Calculations on double perovskite UMgSr$_2$O$_6$ with r²SCAN yield an avg. Bader vol. (Sr) of 16.4 Å³, an avg. Bader vol. (Mg) of 4.7 Å³, an avg. Bader vol. (U) of 13.7 Å³ and an avg. Bader vol. (O) of 14.4 Å³. Calculations on W$_2$Ti$_4$Si$_3$C$_3$ (C2/c) with r²SCAN yield an avg. Bader vol. (Ti) of 9.1 Å³, an avg. Bader vol. (W) of 14.0 Å³, an avg. Bader vol. (Si) of 18.4 Å³ and an avg. Bader vol. (C) of 11.1 Å³. Calculations on Al$_2$La$_3$Ge$_3$ (Cmcm) with r²SCAN yield an avg. Bader vol. (La) of 24.6 Å³, an avg. Bader vol. (Al) of 13.6 Å³ and an avg. Bader vol. (Ge) of 30.4 Å³. With r²SCAN, we obtain for Zn$_3$Pd$_4$La$_2$Ge (P$\bar{4}$m2) an avg. Bader vol. (La) of 22.2 Å³, an avg. Bader vol. (Pd) of 21.8 Å³, an avg. Bader vol. (Zn) of 14.9 Å³ and an avg. Bader vol. (Ge) of 18.6 Å³. With r2SCAN+rVV10, we obtain for C$_{10}$H$_{15}$Br$_2$Cl$_3$O (P2$_1$) an avg. Bader vol. (C) of 8.5 Å³, an avg. Bader vol. (H) of 6.0 Å³, an avg. Bader vol. (O) of 15.4 Å³, an avg. Bader vol. (Br) of 34.3 Å³ and an avg. Bader vol. (Cl) of 30.9 Å³. Calculations on Ca3IrAl3Ge2 (P-62m) with r²SCAN yield an avg. Bader vol. (Ca) of 13.3 Å³, an avg. Bader vol. (Ir) of 39.3 Å³, an avg. Bader vol. (Al) of 11.8 Å³ and an avg. Bader vol. (Ge) of 33.2 Å³. Calculations on Y4SiPS2 (P2/m) with r²SCAN yield an avg. Bader vol. (Y) of 15.4 Å³, an avg. Bader vol. (Si) of 32.4 Å³, an avg. Bader vol. (P) of 30.6 Å³ and an avg. Bader vol. (S) of 28.7 Å³. With r²SCAN, we obtain for Pd$_8$TaMg$_2$ (C2/m) an avg. Bader vol. (Mg) of 5.5 Å³, an avg. Bader vol. (Ta) of 12.9 Å³ and an avg. Bader vol. (Pd) of 18.1 Å³. Calculations on AuAgYLa (Amm2) with r²SCAN yield an avg. Bader vol. (La) of 23.8 Å³, an avg. Bader vol. (Y) of 18.0 Å³, an avg. Bader vol. (Ag) of 29.5 Å³ and an avg. Bader vol. (Au) of 33.3 Å³. Calculations on Sr2GdSbO6 (P21/c) with r²SCAN yield an avg. Bader vol. (Sr) of 16.7 Å³, an avg. Bader vol. (Gd) of 14.0 Å³, an avg. Bader vol. (Sb) of 8.9 Å³ and an avg. Bader vol. (O) of 14.5 Å³. Calculations on AuYSb (P3m1) with r2SCAN+rVV10 yield an avg. Bader vol. (Y) of 16.3 Å³, an avg. Bader vol. (Au) of 27.7 Å³ and an avg. Bader vol. (Sb) of 29.1 Å³. Calculations on Eu$_4$Ge$_4$O$_{11}$ (Cmm2) with r²SCAN yield an avg. Bader vol. (Eu) of 16.1 Å³, an avg. Bader vol. (Ge) of 9.0 Å³ and an avg. Bader vol. (O) of 11.7 Å³. With r²SCAN, we obtain for La6ZrO12 (R-3) an avg. Bader vol. (La) of 18.7 Å³, an avg. Bader vol. (Zr) of 10.7 Å³ and an avg. Bader vol. (O) of 15.6 Å³. Calculations on ErCo2B2 (I4/mmm) with r²SCAN yield an avg. Bader vol. (Er) of 13.9 Å³, an avg. Bader vol. (Co) of 11.0 Å³ and an avg. Bader vol. (B) of 10.5 Å³. With r²SCAN, we obtain for Rh$_2$Ni$_2$Zr$_3$As$_4$ (Pm) an avg. Bader vol. (Zr) of 13.7 Å³, an avg. Bader vol. (Ni) of 13.1 Å³, an avg. Bader vol. (Rh) of 18.5 Å³ and an avg. Bader vol. (As) of 20.2 Å³. Calculations on Ga$_2$Rh$_4$NiMg (P4/mmm) with r²SCAN yield an avg. Bader vol. (Mg) of 4.8 Å³, an avg. Bader vol. (Ni) of 10.3 Å³, an avg. Bader vol. (Rh) of 17.3 Å³ and an avg. Bader vol. (Ga) of 11.5 Å³. With r2SCAN+rVV10, we obtain for Ta4BTe4 (Pbam) an avg. Bader vol. (Ta) of 14.8 Å³, an avg. Bader vol. (B) of 10.4 Å³ and an avg. Bader vol. (Te) of 38.3 Å³. With r²SCAN, we obtain for AuRhMg$_2$ (P4/mmm) an avg. Bader vol. (Mg) of 5.3 Å³, an avg. Bader vol. (Rh) of 25.7 Å³ and an avg. Bader vol. (Au) of 27.3 Å³. Calculations on In$_2$MoHf$_5$ (I4/mmm) with r²SCAN yield an avg. Bader vol. (Hf) of 18.3 Å³, an avg. Bader vol. (Mo) of 24.6 Å³ and an avg. Bader vol. (In) of 25.5 Å³. Calculations on C$_{28}$H$_{16}$Br$_4$N$_4$ (P$\bar{1}$) with r2SCAN+rVV10 yield an avg. Bader vol. (C) of 10.5 Å³, an avg. Bader vol. (H) of 6.6 Å³, an avg. Bader vol. (N) of 15.6 Å³ and an avg. Bader vol. (Br) of 33.4 Å³. With r²SCAN, we obtain for AlBiO$_3$ (Pmc2$_1$) an avg. Bader vol. (Bi) of 17.3 Å³, an avg. Bader vol. (Al) of 3.3 Å³ and an avg. Bader vol. (O) of 12.6 Å³. Calculations on VRaRbS$_4$ (P2$_1$/m) with r2SCAN+rVV10 yield an avg. Bader vol. (Rb) of 28.6 Å³, an avg. Bader vol. (Ra) of 29.9 Å³, an avg. Bader vol. (V) of 9.6 Å³ and an avg. Bader vol. (S) of 34.0 Å³. Calculations on ordered W$_{0.75}$Mo$_{0.25}$ (Fm$\bar{3}$m) with r²SCAN yield an avg. Bader vol. (W) of 16.2 Å³ and an avg. Bader vol. (Mo) of 14.7 Å³. Calculations on Ir$_2$MoTi$_3$ (P4/mmm) with r²SCAN yield an avg. Bader vol. (Ti) of 9.3 Å³, an avg. Bader vol. (Mo) of 19.4 Å³ and an avg. Bader vol. (Ir) of 21.6 Å³.